formula  space group  functional  remark  ΔEf [eV per atom]  measured
RhPdO2 delafossite  -  r2SCAN+rVV10  -  -0.76  -
trigonal Sb3GaP4  P3m1  r2SCAN+D4+SOC  -  0.10  -
orthorhombic SnZnSe2  Pmmn  DFT-r2SCAN  doubtful: it includes the strain energy of another functional's geometry  -0.52  -
cubic Ba2SrSO6  Fm-3m  BLYP  doubtful: it includes the strain energy of another functional's geometry  -2.12  -
tetragonal TiRh4  I4/mmm  DFT (LDA)  -  -0.27  -
rhombohedral BaRhZn2  R3m  PET-MAD-S 1.6 (machine-learned potential)  -  -0.39  -
triclinic TiNbSi4  P-1  DFT-PBEsol  -  -0.58  -
monoclinic Ag2PbZrS2Se2  C2  PET-MAD-S 1.6 (machine-learned potential)  -  -0.75  -
ScZr4TiSi4  P4/m  DFT-HSE06  doubtful: it includes the strain energy of another functional's geometry  -0.92  -
BaGe2O5  P-1  r2SCAN+D3(BJ)  doubtful: it includes the strain energy of another functional's geometry  -2.23  -
rhombohedral Y2PdTe  R3m  DFT (LDA)  -  -1.08  -
NiCuAl2  P-6m2  DFT (LDA)  -  -0.32  -
orthorhombic CaIn2Te4  Cccm  AM05  doubtful: it includes the strain energy of another functional's geometry  -0.64  -
CrMoIr8  P4/m  DFT-r2SCAN  -  -0.16  -
cubic Cs2TiCl6 (cesium hexachlorotitanate)  Fm-3m  DFT-r2SCAN  -  -2.16  formation enthalpy = -1797 kJ/mol, or -2.069 eV/atom
InAl5P6  C222  DFT-PBEsol  -  -0.51  -
rhombohedral Al3GaPAs3  R3m  DFT-PBEsol  -  -0.42  -
CaMgSe2  P4/mmm  PET-OMAD-S+D3(BJ) (machine-learned potential)  -  -1.65  -
InB3As2Sb2  P-4m2  DFT-HSE06  -  0.22  -
LaPdAl4Ge2  R-3m  optPBE-vdW  -  -0.60  -
tetragonal ScZrRuRh  P4mm  vdW-DF3-opt2  -  -0.83  -
rhombohedral Sc2PdAl3  R-3m  DFT-r2SCAN  -  -0.76  -
rhombohedral TaO2H  R3m  r2SCAN+D3(BJ)  -  -1.82  -
tetragonal Pd2Au2Zn  I4/mmm  PET-OMAD-S (machine-learned potential)  -  -0.31  -